Crystal; Space group; Case; expt.; Method; Remark; Result
Sc5Ge3; #193; Sn(Ge), 1-in-12 replacement; -; r2SCAN+D3(BJ); -; DOS within ~0.4 eV of EF 0.573 states/eV per atom
MnGaGe; #129; -; ordered moment 1.66 μB (Cu2Sb type, for Mn, M(I) site); SOGGA11; -; "DOS within ~0.4 eV of EF 0.619 states/eV per atom; spin polarization near the Fermi level -44.94 %; maximum site-projected spin moment 1.634 μB"
ordered CaRh2In0.5Ga1.5; #115; V(Ga) (q = 0) (5-fold site), 30-atom supercell, referenced to the pure elements; -; DFT-PBEsol; -; formation enthalpy 2.4 eV
CsH; #187; -; CsH (Fm-3m): band gap 4.4 eV (at zero pressure); DFT-HSE06; -; "calculated widest band gap in the vicinity of the Fermi level 3.582 eV; calculated ε(lowest unoccupied) − ε(highest occupied) 3.582 eV"
Nb5MoSn2; P-4m2; -; -; DFT-PBEsol; -; DOS within ~0.4 eV of EF 1.007 states/eV per atom
rhombohedral BiFeO3; #161; Rh(Bi), 1-in-8 replacement; -; DFT-HSE06; -; "unit cell dimension a 5.517 Å; unit-cell parameter c 13.92 Å; doped-site bond distance d_avg, averaged over the 6 nearest neighbours 2.135 Å; lattice volume change on a per-atom basis -2.575 %"
SrPd2Al; R-3m; -; -; r2SCAN+rVV10; -; "DOS within ~0.2 eV of EF 0.433 states/eV per atom; average Fermi velocity 6.739 10⁵ m/s"
ordered Sn0.5GeSi1.5N4; #160; Ge(Si) (q = 0), 28-atom supercell, referenced to the pure elements; -; PET-OMAD-S+D3(BJ) (machine-learned potential); -; formation enthalpy 2.6 eV
MgAg2GeS4(100) surface; #82; d_slab = 8.5 Å; -; DFT-PBEsol; -; surface energy per unit area 0.6 J/m2
NiAgIn2(100) surface; #44; d_slab = 8.8 Å; -; r2SCAN+rVV10; -; surface energy per unit area 1.1 J/m2
Pd3NiSiGe3; #6; -; -; DFT-r2SCAN; -; "average distance from Ge to its 6 nearest neighbors 2.532 Å; average distance from Si to its 6 nearest neighbors 2.501 Å"
BaOsFeO6(11-20) surface; #149; d_slab = 10.2 Å; -; DFT-PBEsol; doubtful; electron affinity χ 5.1 eV
Sr2RuGa3(10-10) surface; #194; d_slab = 5.0 Å; -; r2SCAN+rVV10; -; surface energy per unit area 0.8 J/m2
Ni2Pt2Al3Si5; #42; -; -; N12-SX; doubtful; DOS within ~0.4 eV of EF 0.204 states/eV per atom
Sr6Pt2Pd; P-31m; (10-11) surface, 14.1 Å film; -; TASK; -; E_vac − EF 2.2 eV
ordered BaCu2Sn0.5Ge1.5; #115; V(Ge) (q = 0) (4-fold site), 30-atom supercell, referenced to the pure elements; -; DFT-PBEsol; doubtful: it relaxed to a cell whose proportions differ from the given one's by over 8%; formation enthalpy 1.1 eV
KNaGe2As2; P3m1; (11-20) surface, 7.6 Å film; -; DFT-PBEsol; -; surface energy per unit area 0.5 J/m2
InBi3Te4; #139; -; -; DFT-HSE06; doubtful; DOS within ~0.4 eV of EF 0.437 states/eV per atom
Sr2Ag2PBi(11-20) surface; #156; d_slab = 6.9 Å; -; PET-OMAD-S (machine-learned potential); -; surface energy per unit area 0.6 J/m2
Pd12Ag3Ge; #123; Ge(Pd) (q = 0) (site 1 of 5), 32-atom supercell, referenced to the pure elements; -; r2SCAN+SOC; doubtful: it includes the strain energy of another functional's geometry; formation enthalpy -1.1 eV
InSnSb(11-20) surface; #156; d_slab = 10.7 Å; -; rMS-RPBEl; doubtful: it includes the strain energy of another functional's geometry; surface energy per unit area 0.4 J/m2
CrPd4Au4(100) surface; #139; d_slab = 8.4 Å; -; DFT-HSE06; not the ground state; calculated E_gap 0.0 eV
Ba2BiTaO6; #12; Nb(Bi), 1-in-4 replacement; -; PBE0; -; "calculated ε(lowest unoccupied) − ε(highest occupied) 2.010 eV; total spin moment ms of the cell 2 μB; maximum site-projected spin moment 1.396 μB"
K9Ba9Sb8Te; #160; long dopant–dopant distance; -; r2SCAN+rVV10; -; "calculated widest band gap in the vicinity of the Fermi level 0.954 eV; calculated ε(lowest unoccupied) − ε(highest occupied) 0.000 eV"